Computed values

| formula | system | theory | remark | interatomic distance d(Au-Cl) [Å] | interatomic distance d(Au-P) [Å] |
|---|---|---|---|---|---|
| gaseous AuCl(PMe3)⁻ | doublet, in loosely held pieces, anion of: chloro(trimethylphosphine)gold | ωB97X-D3(BJ) | the ion is at best metastable | 2.424 | 4.693 |